Simulation summary

amorphous SiO₂ film surface with an areal OH density of 4.1/nm², reaction O-[C4H12NSi]* + HfCp(OMe)3 → O-Hf(C5H5)(OMe)2* + [C4H12NSi]OMe (HfCp(OMe)3 = (cyclopentadienyl)trimethoxohafnium) at a full inhibitor layer of bis(dimethylamino)dimethylsilane (bound by SiMe2(NMe2)2 + H* → SiC4H12N* + C2H7N; 2.1 per nm²), 1.45 nm² cell, gas at 10 Pa | transition-state theory on ωB97M-V//r2SCAN+rVV10 (remark: not checked against measurements; an unconfirmed saddle; one patch of a glass that a learned potential made; the separated products may be too high; the slab has a lower form; with estimated vibrations) | log10 of the net rate per site in s⁻¹, ignoring competing reactions (150 °C): -13.9 | log10 of the net rate per site in s⁻¹, ignoring competing reactions (250 °C): -12.4 | log10 of the net rate per site in s⁻¹, ignoring competing reactions (350 °C): -11.4